Calculated properties

trigonal HfTi2W3N6 [P3m1], (0001) plane strained biaxially by +1% by PBEsol => volume 10.2 Å³ per atom
tetragonal MnCoAl2 [P4/mmm], (110) plane strained biaxially by -2.4% by r2SCAN (remark: doubtful) => density of states within about 0.2 eV of the Fermi energy 0.528 states/eV per atom, average electron speed at the Fermi level 2.986 10⁵ m/s, spin polarization near the Fermi level -65.75 %, largest local spin magnetic moment μ_spin 2.151 μ_B
tetragonal Ba2HfRuO6 [P4/mmm], (001) plane strained biaxially by -0.8% by r2SCAN (remark: not the ground state) => a 4.061 Å, c 8.233 Å, ρ 7.951 g/cc, mean nearest-neighbor separation 2.193 Å, shortest Ba nearest-neighbour distance 2.853 Å, longest Ba–X distance (X = first-shell neighbor) 2.931 Å
Sr2Dy2V4O11 [Cmmm] by PBE+U => volume 12.5 Å³ per atom
ZrNb3 [Cmmm], +2.4% biaxial strain in the (001) plane, other dimensions held by PBEsol => density of states within about 0.2 eV of the Fermi energy 1.628 states/eV per atom, average electron speed at the Fermi level 3.406 10⁵ m/s, strain energy 17.00 meV per atom, average in-plane stress (σ_xx + σ_yy)/2 (tensile > 0) 6.581 GPa
orthorhombic Cs2Pb2I3Br3 [Pmm2] by revPBE (remark: doubtful: it includes the strain energy of another functional's geometry) => enthalpy of formation -1.41 eV atom⁻¹
hexagonal ordered W0.5Mo0.5S2 [P-6m2], P = 6 GPa by PET-OMAD-S+D3(BJ) (machine-learned potential) => volume 15.4 Å³ per atom
Tl2MnCrF7 [Imma] by PBE+U => volume 16.7 Å³ per atom
ZrSiC2 [P63mc] by PBE => elastic modulus C13 114.8 GPa, elastic modulus C33 250.9 GPa, elastic modulus C44 20.54 GPa
tetragonal MoFe2Al [I4/mmm], (001) plane strained biaxially by +0.75% by MACE-MPA-0 (machine-learned potential) => volume 12.7 Å³ per atom
trigonal Pb3SSeTe [P3m1] by MS2 => volume 29.3 Å³ per atom
Sr2TiSnO6 [I4/m], +1.2% biaxial strain in the (001) plane by PBE => calculated E_g^dir 2.816 eV